Calculated properties

Crystal; Case; Method; Remark; log10 of the ZPE-corrected reverse rate constant in s⁻¹ at 125 °C; log10 of the ZPE-corrected reverse rate constant in s⁻¹ at 400 °C
V_O near the SiO2/Si(001) interface, model 3; 5.7 Å into the amorphous SiO2 from interface 1, total charge 0, reaction: Si-Si + NH3 → Si-NH2 + H-Si; r²SCAN+rVV10 + transition-state theory with a kT/h prefactor; "one path at one site in one model; an end point may not be fully relaxed; may include a change elsewhere in the stack; more than one step, with one saddle converged; not checked against measurements"; -15.8; -3.9